Relaxed structures from a DFT study of these cases:
- P on Si's site with added H near the interface of SiO2 on Si(001)
- P on Si's site near the interface of SiO2 on Si(001)

They can include metastable forms and reference structures, such as a clean host or a free molecule. Learned potentials proposed many of the starting structures, and made any amorphous part.

A periodic cell (H7O86PSi165, charge +2), relaxed in r2SCAN:
259
Lattice="12.1738 0 0 0 12.1738 0 -0.3008 0.1299 29.8115" pbc="T T T"
O 5.958 6.056 0.09
Si 9.322 11.239 0.106
O 3.785 1.379 0.207
Si 2.453 8.953 0.391
Si 2.232 0.919 0.515
O 10.36 10.05 0.451
Si 4.476 5.541 0.636
Si 11.724 7.669 0.614
Si 7.074 10.554 0.603
Si 5.268 1.909 0.675
Si 11.868 3.893 0.709
Si 7.448 6.596 0.65
Si 9.525 3.254 0.872
O 9.856 0.252 1.055
Si 2.276 10.979 1.664
Si 3.486 7.327 1.806
Si 6.07 0.061 1.904
Si 1.068 2.416 1.929
Si 7.166 8.572 1.902
Si 10.866 9.414 1.897
Si 8.372 4.933 2.016
Si 12.063 5.851 1.965
Si 4.788 3.717 2.057
Si 9.616 1.378 2.218
Si 0.458 10.413 3.14
Si 4.122 11.55 3.123
Si 1.722 6.627 3.236
Si 5.287 7.994 3.216
Si 2.871 3.127 3.29
Si 8.993 9.073 3.307
Si 7.749 0.671 3.422
Si 11.534 1.774 3.441
Si 6.599 4.262 3.4
Si 10.2 5.533 3.363
Si 3.481 1.204 4.539
Si 1.058 8.534 4.511
Si 5.929 6.158 4.618
Si 4.687 9.785 4.598
Si 8.378 10.936 4.647
Si 10.81 3.661 4.683
Si 2.3 4.899 4.7
Si 9.579 7.314 4.735
Si 12.053 12.093 4.709
Si 7.133 2.454 4.78
Si 2.86 9.137 5.939
Si 1.711 0.594 5.992
Si 5.254 1.807 6.01
Si 0.452 4.291 6.028
Si 4.133 5.508 6.013
Si 7.723 6.711 6.039
Si 11.448 7.947 5.983
Si 6.521 10.347 5.981
Si 10.182 11.538 6.033
Si 8.989 3.047 6.065
Si 1.056 2.433 7.345
Si 3.479 7.33 7.346
Si 2.283 10.945 7.345
Si 9.564 1.201 7.393
Si 4.687 3.653 7.36
Si 8.333 4.874 7.394
Si 12.013 6.118 7.368
Si 7.103 8.534 7.38
Si 10.788 9.72 7.384
Si 5.899 12.155 7.363
Si 7.708 0.612 8.741
Si 11.399 1.832 8.713
Si 2.866 3.051 8.717
Si 6.498 4.245 8.744
Si 10.169 5.51 8.717
Si 1.667 6.701 8.721
Si 5.283 7.915 8.746
Si 8.933 9.127 8.729
Si 0.448 10.359 8.699
Si 4.086 11.527 8.734
Si 3.475 1.21 10.056
Si 7.088 2.436 10.124
Si 10.775 3.671 10.062
Si 2.264 4.868 10.09
Si 5.866 6.064 10.108
Si 9.501 7.292 10.093
Si 1.042 8.532 10.053
Si 4.666 9.714 10.128
Si 8.315 10.953 10.088
Si 11.99 12.172 10.052
Si 1.656 0.56 11.386
Si 8.941 3.086 11.434
Si 0.441 4.24 11.428
Si 11.356 7.954 11.358
Si 10.158 11.59 11.406
Si 5.237 1.828 11.49
Si 4.055 5.455 11.514
Si 7.674 6.675 11.482
Si 2.83 9.068 11.48
Si 6.487 10.354 11.467
Si 11.948 6.12 12.675
Si 10.73 9.747 12.735
Si 9.566 1.263 12.753
Si 1.037 2.351 12.751
Si 7.027 8.502 12.816
Si 2.242 10.927 12.769
Si 5.89 12.193 12.831
Si 4.614 3.637 12.921
Si 8.254 4.837 12.869
Si 3.407 7.245 12.908
Si 7.754 0.732 14.117
Si 11.404 1.803 14.128
Si 10.176 5.549 14.059
Si 8.875 9.181 14.069
Si 0.394 10.316 14.073
Si 4.047 11.534 14.149
Si 1.48 6.628 14.205
Si 2.754 2.919 14.265
Si 6.441 4.193 14.314
Si 5.22 7.923 14.264
Si 10.992 3.772 15.349
P 1.353 4.525 15.318
Si 9.56 7.392 15.4
Si 8.317 11.055 15.376
Si 0.959 8.532 15.54
Si 11.996 12.122 15.466
Si 5.82 6.079 15.595
Si 4.677 9.783 15.626
Si 3.529 1.09 15.664
Si 7.19 2.394 15.72
Si 7.839 6.569 16.706
Si 10.185 11.375 16.747
Si 9.019 3.594 16.847
Si 11.142 8.413 16.812
Si 6.434 10.924 16.751
Si 1.714 0.127 16.854
Si 2.717 9.362 16.878
Si 5.566 1.041 16.98
O 8.386 5.08 17.141
O 10.611 9.873 17.28
Si 2.184 4.769 17.378
O 2.17 10.812 17.435
Si 4.455 5.526 17.455
O 1.231 6.142 17.925
H 9.914 12.236 17.927
H 1.776 6.99 17.991
O 7.701 7.565 17.992
O 1.249 1.023 18.138
O 7.028 10.21 18.122
H 5.157 4.462 18.224
O 2.922 8.259 18.163
O 11.396 7.702 18.272
O 9.38 3.099 18.364
O 1.644 3.632 18.388
O 10.912 5.175 18.732
Si 4.207 7.417 18.83
Si 11.957 6.359 18.902
Si 7.041 8.767 18.855
O 5.461 8.403 19.019
Si 1.796 2.169 19.132
Si 4.804 1.207 19.243
O 3.372 1.989 19.376
Si 9.887 4.139 19.51
O 4.584 11.867 19.827
O 5.829 2.045 20.162
O 8.674 4.914 20.238
O 7.863 8.869 20.231
O 0.48 6.487 20.3
O 3.819 6.868 20.318
O 0.909 2.111 20.47
O 10.786 3.377 20.565
H 2.277 11.119 20.585
O 6.234 5.818 20.721
O 8.199 1.433 21.028
O 8.921 11.114 21.145
Si 3.631 11.365 21.08
O 10.79 0.84 21.177
Si 11.658 2.212 21.243
Si 7.509 5.037 21.369
Si 6.777 2.048 21.476
Si 4.914 6.41 21.471
H 2.515 8.102 21.505
Si 8.176 9.746 21.57
Si 9.291 0.42 21.661
O 4.204 9.998 21.732
Si 0.559 7.057 21.82
O 7.025 3.587 21.894
O 1.674 8.206 21.958
O 11.294 7.691 22.119
O 3.621 0.366 22.185
O 4.226 5.26 22.349
O 5.332 7.726 22.291
O 6.753 10.011 22.284
O 9.13 8.993 22.61
Si 5.344 9.306 22.647
O 6.08 1.215 22.689
O 0.827 5.731 22.69
O 7.963 5.895 22.661
O 11.893 2.683 22.763
Si 4.535 1.19 23.231
O 4.031 2.718 23.157
O 9.133 0.554 23.262
O 10.067 4.581 23.264
Si 10.373 8.259 23.312
Si 4.001 4.254 23.605
Si 11.099 3.518 23.912
Si 9.018 5.654 23.875
O 2.554 4.536 24.241
Si 1.163 5.326 24.217
O 9.787 7.036 24.202
O 5.082 9.476 24.235
O 11.287 9.196 24.26
O 11.382 0.22 24.441
Si 9.939 0.926 24.608
O 4.366 0.502 24.694
O 5.126 4.524 24.736
O 10.197 2.512 24.787
O 0.018 4.326 24.785
O 1.802 12.003 24.946
O 1.228 6.686 25.06
O 4.842 7.078 25.13
O 8.326 5.108 25.218
Si 5.497 8.516 25.486
O 7.124 8.482 25.618
Si 0.317 12.161 25.583
Si 3.186 0.13 25.756
O 9.128 0.424 25.885
Si 4.974 5.657 25.89
Si 11.228 9.413 25.878
O 9.641 9.456 26.169
O -0.157 10.774 26.31
O 0.383 1.341 26.508
Si 1.174 7.407 26.506
O 2.315 8.554 26.513
O -0.257 8.157 26.648
Si 8.111 9.276 26.644
O 2.974 1.416 26.73
Si 7.748 5.095 26.728
O 3.409 11.028 26.721
O 3.682 5.291 26.762
O 6.295 5.802 26.794
O 7.474 10.758 26.795
O 4.873 8.972 26.913
O 7.438 3.581 27.177
Si 8.289 12.109 27.158
Si 3.38 9.507 27.269
Si 1.602 1.944 27.43
O 1.768 3.566 27.581
O 1.408 6.236 27.619
O 7.255 1.054 27.67
O 8.765 5.893 27.709
Si 2.487 5.019 27.809
O 8.168 8.486 28.05
Si 7.258 2.511 28.367
O 9.3 11.767 28.371
O 1.268 1.225 28.847
Si 8.742 7.144 28.775
O 3.034 9.417 28.852
H -0.196 4.257 29.113
O 5.867 2.584 29.214
H 5.989 10.476 29.169
O 8.534 2.755 29.325
O 3.162 5.125 29.275
O 10.272 7.406 29.301
O 0.661 8.452 29.798

A periodic cell (H7O86PSi165, charge +2), relaxed in r2SCAN:
259
Lattice="12.1738 0 0 0 12.1738 0 -0.3008 0.1299 29.8115" pbc="T T T"
O 5.959 6.055 0.091
Si 9.324 11.236 0.116
O 3.787 1.379 0.208
Si 2.456 8.952 0.391
Si 2.234 0.917 0.516
O 10.362 10.047 0.456
Si 4.475 5.542 0.635
Si 11.728 7.668 0.617
Si 7.075 10.553 0.61
Si 5.268 1.911 0.679
Si 11.871 3.892 0.71
Si 7.449 6.595 0.653
Si 9.527 3.253 0.875
O 9.86 0.248 1.063
Si 2.279 10.978 1.665
Si 3.489 7.327 1.808
Si 6.073 0.063 1.908
Si 1.07 2.416 1.93
Si 7.169 8.57 1.907
Si 10.871 9.411 1.902
Si 8.374 4.932 2.019
Si 12.067 5.849 1.967
Si 4.788 3.719 2.059
Si 9.619 1.378 2.223
Si 0.462 10.412 3.142
Si 4.125 11.55 3.126
Si 1.726 6.627 3.238
Si 5.289 7.993 3.22
Si 2.873 3.127 3.293
Si 8.997 9.072 3.31
Si 7.751 0.672 3.426
Si 11.538 1.775 3.444
Si 6.601 4.262 3.401
Si 10.202 5.532 3.365
Si 3.485 1.205 4.543
Si 1.062 8.534 4.513
Si 5.932 6.157 4.621
Si 4.691 9.785 4.6
Si 8.383 10.936 4.649
Si 10.814 3.662 4.686
Si 2.303 4.899 4.703
Si 9.583 7.314 4.737
Si 12.058 12.093 4.711
Si 7.136 2.455 4.783
Si 2.864 9.137 5.941
Si 1.715 0.595 5.995
Si 5.259 1.807 6.014
Si 0.456 4.292 6.032
Si 4.137 5.508 6.016
Si 7.727 6.712 6.041
Si 11.453 7.946 5.985
Si 6.526 10.347 5.983
Si 10.187 11.537 6.034
Si 8.993 3.048 6.067
Si 1.06 2.434 7.348
Si 3.484 7.331 7.349
Si 2.287 10.945 7.347
Si 9.57 1.201 7.394
Si 4.69 3.652 7.363
Si 8.338 4.876 7.396
Si 12.018 6.119 7.371
Si 7.108 8.535 7.382
Si 10.793 9.719 7.386
Si 5.905 12.155 7.366
Si 7.716 0.609 8.742
Si 11.404 1.833 8.717
Si 2.871 3.05 8.722
Si 6.503 4.247 8.744
Si 10.174 5.511 8.72
Si 1.673 6.702 8.724
Si 5.288 7.917 8.748
Si 8.938 9.126 8.732
Si 0.453 10.357 8.701
Si 4.091 11.527 8.735
Si 3.48 1.208 10.06
Si 7.096 2.437 10.119
Si 10.78 3.673 10.067
Si 2.272 4.869 10.091
Si 5.873 6.067 10.109
Si 9.507 7.293 10.097
Si 1.049 8.532 10.059
Si 4.67 9.716 10.129
Si 8.324 10.951 10.093
Si 11.995 12.171 10.051
Si 1.659 0.55 11.388
Si 8.943 3.088 11.435
Si 0.45 4.242 11.429
Si 11.362 7.955 11.364
Si 10.169 11.586 11.411
Si 5.25 1.831 11.486
Si 4.061 5.462 11.515
Si 7.68 6.678 11.484
Si 2.838 9.069 11.486
Si 6.491 10.357 11.468
Si 9.567 1.262 12.749
Si 1.046 2.347 12.742
Si 11.961 6.123 12.68
Si 10.746 9.747 12.747
Si 7.027 8.506 12.816
Si 2.243 10.92 12.781
Si 5.899 12.2 12.83
Si 4.632 3.642 12.912
Si 8.258 4.84 12.872
Si 3.413 7.248 12.917
Si 7.762 0.733 14.124
Si 11.407 1.804 14.116
Si 10.182 5.551 14.056
Si 8.876 9.189 14.062
Si 0.413 10.282 14.105
Si 4.057 11.537 14.144
Si 2.775 2.916 14.242
Si 1.487 6.636 14.22
Si 6.444 4.204 14.325
Si 5.227 7.928 14.274
Si 11 3.771 15.343
P 1.378 4.498 15.284
Si 9.561 7.4 15.38
Si 8.321 11.054 15.386
Si 11.991 12.121 15.447
Si 3.542 1.104 15.649
Si 5.814 6.083 15.618
Si 0.976 8.508 15.613
Si 4.677 9.794 15.624
Si 7.203 2.404 15.724
Si 7.855 6.575 16.704
Si 10.194 11.374 16.749
Si 1.713 0.145 16.812
Si 11.122 8.397 16.833
Si 6.439 10.914 16.764
Si 9.037 3.604 16.859
Si 2.743 9.389 16.926
Si 5.577 1.044 16.969
O 8.421 5.096 17.154
Si 2.123 4.942 17.331
O 10.618 9.876 17.282
O 2.17 10.856 17.412
Si 4.419 5.588 17.486
O 1.087 6.077 17.815
H 9.929 12.241 17.926
O 7.751 7.586 17.978
O 1.238 1.022 18.128
O 7.016 10.204 18.144
H 5.089 4.507 18.262
O 11.247 7.652 18.284
O 3.047 8.484 18.277
O 9.4 3.11 18.378
O 1.462 3.648 18.461
H 0.527 3.914 18.63
O 11.05 5.078 18.807
Si -0.149 6.382 18.844
Si 4.196 7.485 18.867
Si 7.084 8.756 18.875
O 5.54 8.339 19.111
Si 4.802 1.24 19.216
Si 1.788 2.081 19.182
O 3.372 2.092 19.304
Si 9.918 4.131 19.54
O 4.507 11.918 19.799
O 5.811 2.06 20.165
O 7.935 8.863 20.233
O 8.717 4.928 20.259
O 0.53 6.556 20.259
O 3.819 6.871 20.335
O 0.906 2.054 20.509
O 10.783 3.309 20.588
H 2.253 11.106 20.612
O 6.257 5.818 20.728
O 8.183 1.395 21.021
Si 3.613 11.372 21.08
O 10.79 0.796 21.224
O 8.943 11.093 21.196
Si 11.647 2.164 21.297
Si 7.531 5.041 21.376
Si 6.776 2.045 21.472
Si 4.928 6.412 21.466
H 2.526 8.107 21.472
Si 8.201 9.717 21.59
Si 9.276 0.406 21.693
O 4.231 10.021 21.717
Si 0.584 7.074 21.79
O 7.057 3.579 21.881
O 1.722 8.194 21.992
O 11.321 7.715 22.107
O 3.602 0.383 22.176
O 4.252 5.247 22.338
O 5.337 7.724 22.297
O 6.768 9.991 22.278
O 9.132 8.961 22.647
Si 5.352 9.305 22.641
O 6.066 1.221 22.683
O 0.815 5.732 22.66
O 7.978 5.89 22.676
O 11.907 2.657 22.8
Si 4.522 1.196 23.229
O 4.016 2.722 23.165
O 9.11 0.599 23.287
O 10.068 4.547 23.264
Si 10.402 8.244 23.317
Si 4.006 4.263 23.602
Si 11.111 3.513 23.937
Si 9.04 5.64 23.881
O 2.56 4.57 24.227
Si 1.163 5.35 24.191
O 9.841 7.004 24.201
O 5.083 9.479 24.229
O 11.302 9.192 24.269
O 11.365 0.211 24.452
Si 9.933 0.936 24.633
O 4.357 0.495 24.685
O 5.132 4.523 24.734
O 10.221 2.515 24.831
O 0.031 4.345 24.781
O 1.792 12.002 24.942
O 1.218 6.71 25.035
O 4.843 7.078 25.133
O 8.349 5.101 25.227
Si 5.497 8.518 25.481
O 7.125 8.484 25.614
Si 0.31 12.158 25.588
Si 3.178 0.127 25.751
O 9.118 0.431 25.904
Si 4.982 5.656 25.889
Si 11.23 9.41 25.885
O 9.641 9.454 26.167
O -0.158 10.772 26.321
O 0.381 1.339 26.509
Si 1.174 7.408 26.493
O 2.317 8.553 26.508
Si 8.112 9.272 26.643
O 2.972 1.414 26.724
Si 7.757 5.088 26.732
O -0.256 8.156 26.658
O 3.402 11.026 26.717
O 3.694 5.281 26.764
O 6.307 5.8 26.788
O 7.473 10.754 26.803
O 4.874 8.976 26.908
O 7.44 3.574 27.179
Si 8.281 12.106 27.174
Si 3.38 9.505 27.266
Si 1.603 1.941 27.43
O 1.773 3.562 27.583
O 1.412 6.228 27.594
O 7.244 1.047 27.687
O 8.77 5.882 27.72
Si 2.492 5.016 27.803
O 8.171 8.477 28.046
Si 7.256 2.51 28.373
O 9.298 11.764 28.381
O 1.272 1.22 28.846
Si 8.745 7.139 28.779
O 3.034 9.415 28.849
H -0.194 4.257 29.114
O 5.866 2.592 29.22
H 5.993 10.474 29.174
O 8.534 2.753 29.329
O 3.158 5.133 29.273
O 10.274 7.405 29.305
O 0.664 8.449 29.799

A periodic cell (H7O86PSi165, charge +2), relaxed in r2SCAN:
259
Lattice="12.1738 0 0 0 12.1738 0 -0.3008 0.1299 29.8115" pbc="T T T"
O 5.951 6.056 0.081
Si 9.324 11.232 0.105
O 3.781 1.374 0.201
Si 2.449 8.946 0.391
Si 2.229 0.91 0.513
O 10.361 10.044 0.451
Si 4.468 5.54 0.629
Si 7.442 6.598 0.641
Si 11.724 7.662 0.617
Si 7.074 10.552 0.6
Si 5.264 1.904 0.674
Si 11.867 3.891 0.704
Si 9.524 3.251 0.867
O 9.857 0.25 1.048
Si 2.275 10.973 1.663
Si 3.485 7.324 1.806
Si 6.069 0.059 1.902
Si 1.067 2.414 1.922
Si 7.164 8.571 1.898
Si 10.867 9.409 1.898
Si 8.37 4.933 2.006
Si 12.064 5.845 1.966
Si 4.786 3.716 2.05
Si 9.616 1.375 2.213
Si 0.458 10.411 3.138
Si 4.121 11.549 3.121
Si 1.722 6.625 3.236
Si 5.286 7.994 3.214
Si 2.87 3.126 3.284
Si 8.991 9.071 3.304
Si 7.749 0.671 3.417
Si 11.534 1.774 3.436
Si 6.598 4.263 3.392
Si 10.196 5.532 3.358
Si 3.482 1.205 4.536
Si 1.058 8.534 4.509
Si 5.929 6.157 4.614
Si 4.688 9.785 4.596
Si 8.379 10.937 4.642
Si 10.809 3.661 4.678
Si 2.3 4.897 4.698
Si 9.578 7.313 4.731
Si 12.055 12.094 4.706
Si 7.134 2.456 4.774
Si 2.86 9.139 5.936
Si 1.712 0.597 5.989
Si 5.256 1.81 6.006
Si 0.451 4.293 6.025
Si 4.133 5.509 6.01
Si 7.722 6.712 6.036
Si 11.447 7.947 5.979
Si 6.522 10.349 5.978
Si 10.182 11.54 6.028
Si 8.989 3.05 6.061
Si 1.056 2.436 7.342
Si 3.48 7.333 7.342
Si 2.284 10.949 7.341
Si 9.566 1.205 7.389
Si 4.687 3.655 7.356
Si 8.333 4.877 7.391
Si 12.014 6.121 7.364
Si 7.103 8.537 7.375
Si 10.788 9.722 7.378
Si 5.902 12.159 7.36
Si 7.712 0.617 8.738
Si 11.399 1.837 8.712
Si 2.866 3.055 8.715
Si 6.497 4.249 8.741
Si 10.169 5.515 8.713
Si 1.669 6.706 8.716
Si 5.284 7.92 8.742
Si 8.932 9.131 8.725
Si 0.448 10.362 8.692
Si 4.089 11.531 8.73
Si 1.043 8.539 10.048
Si 11.99 12.173 10.045
Si 3.477 1.213 10.052
Si 7.089 2.442 10.121
Si 10.775 3.679 10.061
Si 2.267 4.875 10.085
Si 5.869 6.072 10.104
Si 9.502 7.299 10.089
Si 4.669 9.72 10.124
Si 8.321 10.958 10.085
Si 1.656 0.559 11.378
Si 8.938 3.099 11.432
Si 0.444 4.251 11.422
Si 11.357 7.963 11.354
Si 10.163 11.594 11.406
Si 5.238 1.836 11.488
Si 4.058 5.464 11.508
Si 7.676 6.681 11.479
Si 2.832 9.074 11.476
Si 6.49 10.365 11.462
Si 9.562 1.272 12.741
Si 1.041 2.355 12.732
Si 11.952 6.135 12.671
Si 10.739 9.752 12.74
Si 7.036 8.516 12.807
Si 2.242 10.928 12.77
Si 5.892 12.202 12.83
Si 4.622 3.649 12.914
Si 8.258 4.852 12.875
Si 3.401 7.252 12.905
Si 7.754 0.747 14.114
Si 11.399 1.824 14.102
Si 10.183 5.565 14.06
Si 8.882 9.188 14.07
Si 0.407 10.308 14.09
Si 2.757 2.931 14.239
Si 1.484 6.616 14.209
Si 5.227 7.927 14.245
Si 4.043 11.548 14.151
Si 6.442 4.209 14.322
Si 11.033 3.794 15.339
P 1.363 4.507 15.293
Si 9.575 7.41 15.407
Si 8.321 11.068 15.367
Si 11.988 12.147 15.434
Si 5.818 6.105 15.596
Si 0.948 8.504 15.575
Si 4.713 9.789 15.618
Si 3.537 1.121 15.652
Si 7.214 2.413 15.726
Si 7.849 6.581 16.702
Si 10.187 11.408 16.733
Si 1.69 0.204 16.82
Si 2.707 9.463 16.805
Si 6.451 10.943 16.762
Si 9.058 3.616 16.86
Si 11.135 8.431 16.861
Si 5.575 1.063 16.975
O 8.393 5.092 17.126
O 10.618 9.915 17.274
Si 2.049 4.865 17.398
Si 4.332 5.613 17.383
O 2.149 10.879 17.398
O 1.028 6.062 17.789
H 9.915 0.108 17.903
O 7.728 7.579 17.99
O 1.218 1.055 18.125
O 7.033 10.217 18.13
H 5.068 4.63 18.235
O 11.362 7.763 18.327
O 9.414 3.139 18.378
O 1.705 3.629 18.385
O 2.983 8.559 18.388
Si -0.166 6.387 18.85
O 10.846 5.281 18.855
Si 4.26 7.414 18.867
Si 7.084 8.775 18.864
Si 1.795 2.183 19.129
O 5.513 8.387 19.072
H 2.354 8.771 19.103
Si 4.816 1.214 19.24
O 3.359 1.93 19.394
Si 9.877 4.18 19.552
O 4.646 11.867 19.834
O 5.826 2.075 20.157
O 0.591 6.58 20.238
O 7.912 8.883 20.233
O 8.614 4.877 20.273
O 3.819 6.826 20.299
O 0.899 2.124 20.465
H 2.332 11.092 20.525
O 10.769 3.391 20.598
O 6.198 5.796 20.759
O 8.184 1.44 21.029
Si 3.667 11.375 21.064
O 10.785 0.852 21.185
Si 11.655 2.226 21.247
O 8.922 11.127 21.175
Si 7.469 5.019 21.409
Si 6.76 2.047 21.481
Si 4.874 6.403 21.491
Si 8.197 9.746 21.585
Si 9.284 0.442 21.669
Si 0.568 7.037 21.78
O 4.224 10.028 21.757
O 1.718 8.173 21.928
O 6.988 3.572 21.953
O 11.276 7.626 22.089
O 3.58 0.378 22.162
O 5.309 7.72 22.296
O 6.77 9.976 22.301
O 4.181 5.26 22.372
O 0.849 5.71 22.65
O 9.159 8.995 22.62
O 6.051 1.182 22.667
O 7.936 5.888 22.691
H 1.691 8.739 22.705
Si 5.348 9.295 22.655
O 11.901 2.68 22.775
Si 4.511 1.179 23.216
O 4.017 2.709 23.165
O 9.121 0.595 23.269
O 10.047 4.56 23.257
Si 10.387 8.219 23.294
Si 3.985 4.243 23.618
Si 11.098 3.521 23.912
Si 9.01 5.637 23.881
Si 1.163 5.33 24.19
O 9.792 7.016 24.201
O 11.343 9.142 24.229
O 5.071 9.462 24.243
O 2.54 4.519 24.265
O 11.37 0.206 24.435
Si 9.939 0.936 24.615
O 4.35 0.474 24.672
O 5.123 4.509 24.737
O 10.222 2.515 24.813
O 0.002 4.362 24.775
O 1.792 11.977 24.931
O 1.238 6.713 25.006
O 4.834 7.062 25.139
O 8.34 5.089 25.233
Si 5.493 8.499 25.49
O 7.12 8.465 25.608
Si 0.309 12.144 25.573
Si 3.177 12.283 25.742
Si 11.236 9.384 25.847
O 9.13 0.43 25.891
Si 4.979 5.64 25.894
O 9.643 9.435 26.099
O -0.158 10.746 26.287
O 0.381 1.317 26.503
Si 1.176 7.391 26.478
O 2.314 8.542 26.498
O -0.259 8.134 26.633
Si 8.123 9.261 26.615
O 2.968 1.395 26.714
Si 7.752 5.076 26.736
O 3.403 11.008 26.707
O 3.695 5.263 26.772
O 6.303 5.791 26.792
O 7.49 10.744 26.776
O 4.873 8.957 26.918
O 7.432 3.561 27.175
Si 8.291 12.098 27.157
Si 3.378 9.492 27.265
Si 1.601 1.922 27.425
O 1.771 3.543 27.581
O 1.404 6.205 27.571
O 7.251 1.033 27.678
O 8.766 5.869 27.724
Si 2.487 4.998 27.801
O 8.203 8.476 28.022
Si 7.255 2.495 28.368
O 9.304 11.749 28.366
O 1.269 1.201 28.841
Si 8.746 7.135 28.771
O 3.025 9.406 28.845
H -0.197 4.26 29.108
O 5.863 2.575 29.211
H 5.994 10.473 29.163
O 8.531 2.744 29.323
O 3.141 5.131 29.274
O 10.273 7.395 29.305
O 0.659 8.443 29.795
